r²SCAN run on NiZnAl4 in I4/mcm, #140, (110) facet, non-spin-polarized finished: specific surface energy = 1.2 J m-2